First-principles data

Task: estimate the DFT (PBEsol) result for the (111) surface of Cu in Fm-3m (8.2 Å film).
Answer: density of states within about 0.2 eV of the Fermi level 0.330 states/eV per atom

Task: estimate the DFT (PBEsol) result for CuGeTi (100) in Cmcm, No. 63 (film thickness 3.8 Å).
Answer: density of states within about 0.2 eV of the Fermi level 0.715 states/eV per atom

Task: estimate the DFT (PBE) result for the (0001) surface of TaGe2 in P6222 (9.0 Å film).
Answer: density of states within about 0.2 eV of the Fermi level 0.819 states/eV per atom

Task: estimate the DFT (PBEsol) result for C2GeSi3 in Imm2, No. 44.
Answer: density of states within about 0.2 eV of the Fermi level 0.131 states/eV per atom

Q: What does DFT-LDA give for the (11-20) surface of HfMoCN in P3m1 (8.9 Å film)?
A: The density of states within about 0.2 eV of the Fermi level is 0.590 states/eV per atom.

Task: estimate the r2SCAN meta-GGA result for the (11-20) surface of Ti2SeS in P-6m2 (11.5 Å film).
Answer: density of states within about 0.2 eV of the Fermi level 0.746 states/eV per atom

Q: What does DFT (PBE) give for ZrLi in P4/nmm?
A: The density of states within about 0.2 eV of the Fermi level is 0.852 states/eV per atom and the mean Fermi velocity is 2.572 10⁵ m/s.

Q: What does optB88-vdW give for the (110) surface of TiSiGe in F222 (6.3 Å film)?
A: The density of states within about 0.2 eV of the Fermi level is 0.493 states/eV per atom.

Q: What does DFT (PBEsol) give for Si4TaTi (110) in F222, No. 22 (film thickness 6.2 Å)?
A: The density of states within about 0.2 eV of the Fermi level is 0.664 states/eV per atom.

Q: What does DFT (PBEsol) give for a thin (111)-oriented layer of Ni3Pt (thickness of about 8 Å, with substitution of the outermost Pt by Ge)?
A: The density of states within about 0.2 eV of the Fermi level is 1.585 states/eV per atom, the spin polarisation near the Fermi level is -56.31 % and the largest spin moment on one atom is 0.476 μB.

Task: estimate the PBE+D3(BJ) result for a sheet of NbO2 in P63/mmc (3 layers).
Answer: density of states within about 0.2 eV of the Fermi level 0.775 states/eV per atom

Q: What does DFT (PBE) give for EuS in Fm-3m (remark: doubtful)?
A: The density of states within about 0.2 eV of the Fermi level is 0.141 states/eV per atom and the spin polarisation near the Fermi level is 88.00 %.